compound & functional & length of the new hafnium–bromine bond in the first reaction product [Å] & first-product Mayer bond order for the newly created Hf–Br bond & Hirshfeld partial charge on the Hf atom of the first product [e] & B-F distance (new bond, second product) [Å] & second-product Mayer bond order for the newly created B–F bond & B Hirshfeld charge (product 2) [e] \\
\hline
ligand-exchange pathway from HfF$_4$ + BBr$_3$ to HfBrF$_3$ + BBr$_2$F in the gas phase & ωB97X-D3(BJ) & 2.48 & 1.06 & 0.93 & 1.31 & 1.29 & 0.20 \\